DFT-r2SCAN run on Ti₅MoSn₂ (I4/mmm, No. 139) finished: number of 3d electrons per titanium atom in filled states = 2.9, normalized first moment of the occupied Ti 3d projected density of states about E_F = -1.40 eV, number of 4d electrons per molybdenum atom in filled states = 5.5, normalized first moment of the occupied Mo 4d projected density of states about E_F = -1.79 eV, number of 5s electrons per tin atom in filled states = 1.4, normalized first moment of the occupied Sn 5s projected density of states about E_F = -8.20 eV
DFT-r2SCAN run on ErMgPd (P6̄2m, No. 189) finished: number of 5d electrons per erbium atom in filled states = 2.2, normalized first moment of the occupied Er 5d projected density of states about E_F = -2.16 eV, number of 4d electrons per palladium atom in filled states = 9.4, normalized first moment of the occupied Pd 4d projected density of states about E_F = -3.55 eV
r2SCAN+U run on NaInNpCl₆ (P3̄1c, No. 163) finished: number of 3p electrons per chlorine atom in filled states = 5.4, Cl 3p-band center vs. VBM (occupied states) = -2.55 eV
DFT-r2SCAN run on AgHgPuO₅ (C2/c, No. 15) finished: number of 4d electrons per silver atom in filled states = 9.8, Ag 4d-band center vs. VBM (occupied states) = -1.77 eV, number of 5d electrons per mercury atom in filled states = 9.7, Hg 5d-band center vs. VBM (occupied states) = -5.79 eV, number of 6d electrons per plutonium atom in filled states = 1.7, Pu 6d-band center vs. VBM (occupied states) = -4.13 eV
r2SCAN+rVV10 run on K₂Hg₃Ge₂Se₈ (Aea2, No. 41) finished: number of 4p electrons per germanium atom in filled states = 2.3, number of 4p electrons per selenium atom in filled states = 4.7, Se 4p-band center vs. VBM (occupied states) = -2.30 eV
DFT-r2SCAN run on NbNiRu (Amm2, No. 38) finished: number of 4d electrons per niobium atom in filled states = 4.2, normalized first moment of the occupied Nb 4d projected density of states about E_F = -3.11 eV, number of 3d electrons per nickel atom in filled states = 8.8, normalized first moment of the occupied Ni 3d projected density of states about E_F = -2.27 eV, number of 4d electrons per ruthenium atom in filled states = 7.3, normalized first moment of the occupied Ru 4d projected density of states about E_F = -2.94 eV
DFT-r2SCAN run on Zr₂IrAu (Amm2, No. 38) finished: number of 4d electrons per zirconium atom in filled states = 3.0, normalized first moment of the occupied Zr 4d projected density of states about E_F = -2.60 eV, number of 5d electrons per iridium atom in filled states = 8.0, normalized first moment of the occupied Ir 5d projected density of states about E_F = -2.97 eV, number of 5d electrons per gold atom in filled states = 9.4, normalized first moment of the occupied Au 5d projected density of states about E_F = -5.87 eV
DFT-r2SCAN run on Nd3Ru2Ge2 (Pbcm) finished: number of 4p electrons per germanium atom in filled states = 2.9, normalized first moment of the occupied Ge 4p projected density of states about E_F = -2.58 eV
r2SCAN+rVV10 run on Li₃Pb₂NpSe₆ (C2/m, No. 12) finished: number of 4p electrons per selenium atom in filled states = 4.7, normalized first moment of the occupied Se 4p projected density of states about E_F = -2.06 eV
DFT-r2SCAN run on ordered Pt₃In₀.₇₅Ga₀.₂₅ (P4/mmm, No. 123) finished: number of 5d electrons per platinum atom in filled states = 9.0, normalized first moment of the occupied Pt 5d projected density of states about E_F = -3.19 eV, number of 5s electrons per indium atom in filled states = 1.1, normalized first moment of the occupied In 5s projected density of states about E_F = -6.38 eV, number of 5p electrons per indium atom in filled states = 2.0, normalized first moment of the occupied In 5p projected density of states about E_F = -4.73 eV
r2SCAN+rVV10 run on C₄H₈N₃O₃P (P2₁, No. 4) finished: number of 2p electrons per oxygen atom in filled states = 5.0, O 2p-band center vs. VBM (occupied states) = -2.96 eV, number of 2p electrons per nitrogen atom in filled states = 3.7, N 2p-band center vs. VBM (occupied states) = -4.96 eV
r2SCAN+rVV10 run on PtSO₄ (platinum(II) sulfate) (Ibam, No. 72) finished: number of 5d electrons per platinum atom in filled states = 8.4, Pt 5d-band center vs. VBM (occupied states) = -1.55 eV, number of 3p electrons per sulfur atom in filled states = 1.3, S 3p-band center vs. VBM (occupied states) = -8.20 eV, number of 2p electrons per oxygen atom in filled states = 4.8, O 2p-band center vs. VBM (occupied states) = -5.11 eV
r2SCAN+rVV10 run on Sr₂BiGaS₅ (Cmc2₁, No. 36) finished: number of 3p electrons per sulfur atom in filled states = 5.0, S 3p-band center vs. VBM (occupied states) = -2.10 eV
r2SCAN+rVV10 run on C₇H₁₀Cl₂F₆N₃O₄P₃ (P2₁, No. 4) finished: number of 2p electrons per fluorine atom in filled states = 5.2, F 2p-band center vs. VBM (occupied states) = -5.16 eV
DFT-r2SCAN run on Ba2ScAsO6 (Fm-3m) finished: number of 4p electrons per arsenic atom in filled states = 1.2, As 4p-band center vs. VBM (occupied states) = -5.07 eV, number of 2p electrons per oxygen atom in filled states = 5.1, O 2p-band center vs. VBM (occupied states) = -2.03 eV
r2SCAN+rVV10 run on PdAu₂Bi₂Sb₂ (C2/m, No. 12) finished: number of 6p electrons per bismuth atom in filled states = 3.1, normalized first moment of the occupied Bi 6p projected density of states about E_F = -3.27 eV, number of 5s electrons per antimony atom in filled states = 1.8, normalized first moment of the occupied Sb 5s projected density of states about E_F = -9.24 eV, number of 5p electrons per antimony atom in filled states = 3.3, normalized first moment of the occupied Sb 5p projected density of states about E_F = -3.33 eV